Formula	Space group	Case	Functional	Remark	Result
silicon nitride wet-etch step in which aqueous HF with acetic acid breaks the Si-N bond of the model cluster Si(NH2)2F-NHSiH3	-	microsolvated by 3 additional H2O, c(preassociated etchant) = 1 mol/L, associative path	PBE0-D3(BJ)/SMD//B3LYP-D4	this method missed its lab check; the change with temperature is unreliable; probably overstates the barrier, as another protonated group would leave first; ωB97M-V's Si-N barriers are far below those from measured etch rates	log10(k_Eyring/s⁻¹) per bond at 80 °C with 1 mol/L pre-associated etchant 6.1
HCl-covered hydroxylated α-Al2O3(0001) (bridging OH 15.3 nm⁻², HCl 1.5 nm⁻²)	-	1.37 nm^2 surface supercell	r²SCAN+rVV10	from a provisional projection	baseline mean ICOHP per surviving O–Al back bond, prior to modification, surface O that goes on to bond 1 added H -5.18 eV; avg. ICOHP (O–Al back bonds, intact), after modification, surface O bound to 1 added H -3.91 eV
an extra K atom in amorphous Zr2Al2O7	-	charge +1, mean over cells	r2SCAN	a learned potential made the glass	K Bader charge, initial configuration of migration 0.80 e; initial-state total magnetic moment for migration 0 μB; minimum K–neighbour separation at the beginning of the migration path 2.46 Å; E_strain of the glass (initial state of migration) 1.35 eV
reactant complex of the gas-phase reaction Hf(CH3O)3Cp + HOSiH2OSiH2OH → Hf(OSiH2OSiH2OH)(CH3O)2Cp + CH3OH	-	singlet; path: direct proton transfer from the second OH; second reactant: a molecular model of a pair of neighbouring silanols; surface modeled: silica	ωB97M-V//ωB97X-D3(BJ)	not checked against measurements	enthalpy minus the summed enthalpies of the isolated reactants, all at 298 K -71.8 kJ mol⁻¹
amorphous mixed oxide of indium, gallium and zinc in the atomic proportions 2:1:1	-	O atom (bonded to 2 In and 1 Ga at 1.88 to 2.20 Å), quenched, defect-free, sample ID 2	LAK on r²SCAN geometries	such values missed their lab check; a learned potential made the glass	¹⁷O quadrupole coupling C_Q (eQV_zz/h) 4.92 MHz
zinc-blende InP	F-43m, cubic	vacancy on the In sublattice (V_In), lowest-energy configuration for each charge state	HSE06	-	variation in defect formation energy with Fermi level at the top of the valence band, charge state -2, isotropic volume change of -1.5% -116 meV; variation in defect formation energy with Fermi level at the top of the valence band, charge state -2, isotropic volume change of +1.5% 86 meV; ΔE_f at -2% biaxial strain in the (001) plane, lowest-energy defect orientation, q = -2, E_F = E_VBM -333 meV; ΔE_f at +2% biaxial strain in the (001) plane, lowest-energy defect orientation, q = -2, E_F = E_VBM -178 meV; formation enthalpy change of the defect in charge state -2 with uniaxial loading along [110] to -1% strain, preferred orientation, Fermi energy at the valence-band edge -154 meV; formation enthalpy change of the defect in charge state -2 with uniaxial loading along [110] to +1% strain, preferred orientation, Fermi energy at the valence-band edge -50 meV
amorphous In-Ga oxide (In:Ga = 1:5)	-	O atom (bonded to 1 In and 2 Ga; 3.23 Å from the defect) at an O vacancy holding one H (charge -1; as H on metal; the missing O was bonded to 3 Ga; nearest metals Ga at 2.1 Å, Ga at 2.2 Å, Ga at 2.3 Å, Ga at 3.1 Å and Ga at 3.7 Å)	HSE06 on r²SCAN geometries	such values missed their lab check; a learned potential made the glass; metals trap two of the electrons, and in HSE06 such forms are almost never as stable as charge +1; includes a lasting rearrangement of the glass	¹⁷O quadrupole coupling C_Q (eQV_zz/h) 3.74 MHz
wurtzite ZnS with Mg on 8.33% of the cation sites	-	stress-free, one quasi-random Zn44Mg4S48 cell	r²SCAN+rVV10	-	mean atomic charge of Zn from Bader analysis 0.97 e; mean atomic charge of Mg from Bader analysis 1.67 e; mean atomic charge of S from Bader analysis -1.03 e